First-principles data

1. intermetallic Fe5Rh (space group C2/m), (100) facet, 8.6 Å thick layer: r2SCAN+rVV10 (remark: doubtful: it includes the strain energy of another functional's geometry) E_surf 2.8 J m-2
2. intermetallic Ti2Mo2Rh (space group I4/mmm): OFR2 (remark: doubtful: it includes the strain energy of another functional's geometry) E_form -0.5 eV atom⁻¹
3. Zr2BrCl5 (space group Amm2), Te substituting for Br, 1 in 4: r2SCAN+D3(BJ) (remark: doubtful) substitution energy 1.2 eV
4. intermetallic SrCa6Mg2 (space group P4/mmm), neutral Ca vacancy (V_Ca) (site 2 of 3), 36-atom simulation cell, with respect to the elemental phases: SevenNet-0 (machine-learned potential) formation energy 0.5 eV
5. intermetallic RhNiZn2 (space group P4/mmm), neutral Zn vacancy (V_Zn), 32-atom simulation cell, with respect to the elemental phases: PBEsol formation energy 2.8 eV
6. cotunnite-type MnF2 (space group Pnma), (001) surface, 13.7 Å film: HSEsol (remark: not the ground state) ionization energy 7.5 eV
7. Heusler MnFe2Al (space group Fm-3m), Hg substituting for Al, 1 in 8: r2SCAN (remark: not the ground state) N(E) within ~0.4 eV of EF 0.972 states/eV per atom, spin polarization around the Fermi energy -50.70 %, net μ_spin per cell 63.55 μB, maximum site-projected spin moment 2.970 μB
8. Li3PTe2Se2 (space group Pc): PBEsol E_form -0.6 eV atom⁻¹
9. Na3H2I (space group Immm): HSE06 lattice constant a 4.313 angstrom, b-axis lattice constant 4.713 angstrom, lattice parameter c 12.10 angstrom, D_calc 2.672 g cm⁻³, average nearest-neighbor distance ⟨dNN⟩ 2.478 angstrom, closest atom–atom distance 2.315 angstrom
10. Pb2Ti3O8 (space group C2/m), (110) surface, 5.3 Å film: HSE06 ionization energy 6.4 eV
11. Sr2Pt4NiGe3 (strontium platinum nickel germanide) (space group P-4m2), neutral Ge vacancy (V_Ge) (4-fold site), 30-atom simulation cell: HSE06 N(E) within ~0.4 eV of EF 0.455 states/eV per atom
12. Sn3ZnO4 (tin zinc oxide) (space group Amm2), sheet, 1-layer-thick film: BEEF-vdW hole effective mass mh* harmonically averaged over directions 5.297 m_0